Simulation summary

| Formula | Symmetry | Functional | Remark | Result |
|---|---|---|---|---|
| hexagonal Zr2N2Te | P6_3/mmc, #194 | DFT (r2SCAN) | - | average volume per atom 16.7 Å^3/atom |
| hexagonal MnSn | P6/mmm, #191 | HISS | doubtful | lowest optical phonon frequency at Γ (imaginary shown as negative) 59.94 1/cm |